Calculated properties

Q: What does r²SCAN give for Sr2RuNbO6 (I4/m) (+1.6% biaxial strain in the (001) plane)?
A: The density of states within about 0.2 eV of the Fermi level is 0.290 states/eV per atom, the spin polarisation near the Fermi level is -99.79 %, the largest spin moment on one atom is 0.803 μB, the energy relative to the unstrained cell is 5.113 meV/atom and the mean in-plane stress, positive in tension is 4.074 GPa.

Q: What does r²SCAN give for SnGe (I-4m2) ((110) plane strained biaxially by +1%)?
A: The density of states within about 0.2 eV of the Fermi level is 0.406 states/eV per atom, the mean Fermi velocity is 12.86 10⁵ m/s, the energy relative to the unstrained cell is 1.851 meV/atom and the mean in-plane stress, positive in tension is 1.215 GPa.

Task: estimate the WC result for Pd (Fd-3m).
Answer: density of states within about 0.2 eV of the Fermi level 1.702 states/eV per atom

Q: What does r²SCAN+D3(BJ) give for VReSTe<sub>3</sub> (P3m1) (external pressure of 2 GPa)?
A: The density of states within about 0.2 eV of the Fermi level is 0.942 states/eV per atom.

Q: What does PBEsol+SOC give for a free-standing 2D crystal of ZrSeTe (+1.6% in-plane uniaxial strain perpendicular to the shortest lattice vector)?
A: The density of states within about 0.2 eV of the Fermi level is 0.256 states/eV per atom.

Task: estimate the GGA-PBEsol result for LiCuO4 (Amm2) (on the lattice of AgCuO4).
Answer: density of states within about 0.2 eV of the Fermi level 1.136 states/eV per atom

Q: What does WC give for CoAgAl<sub>2</sub> (P4/mmm) ((001)-plane biaxial strain: -3%, cell clamped out of plane)?
A: The density of states within about 0.2 eV of the Fermi level is 0.357 states/eV per atom, the spin polarisation near the Fermi level is 14.87 % and the largest spin moment on one atom is 0.433 μB.

Task: estimate the GGA-PBEsol result for Mn<sub>2</sub>CuSSe<sub>2</sub> (P3m1).
Answer: density of states within about 0.2 eV of the Fermi level 0.414 states/eV per atom, spin polarisation near the Fermi level 7.79 % and largest spin moment on one atom 3.848 μB

Task: estimate the GGA-PBEsol result for Mn<sub>5</sub>Co<sub>4</sub>Pd (P4/mmm).
Answer: density of states within about 0.2 eV of the Fermi level 0.772 states/eV per atom, spin polarisation near the Fermi level 67.49 % and largest spin moment on one atom 3.383 μB

Task: estimate the RPBE result for K<sub>2</sub>OsBr<sub>6</sub> (Fm-3m) (ε_[001] = -2%, uniaxial).
Answer: density of states within about 0.2 eV of the Fermi level 0.527 states/eV per atom, spin polarisation near the Fermi level -98.52 % and largest spin moment on one atom 1.310 μB

Task: estimate the GGA-PBEsol result for beta-Ti (external pressure of 5 GPa).
Answer: density of states within about 0.2 eV of the Fermi level 2.018 states/eV per atom and mean Fermi velocity 3.274 10⁵ m/s

Task: estimate the WC result for CoPd<sub>2</sub>NiAl<sub>4</sub> (I4mm).
Answer: density of states within about 0.2 eV of the Fermi level 0.523 states/eV per atom, spin polarisation near the Fermi level -8.24 % and largest spin moment on one atom 0.379 μB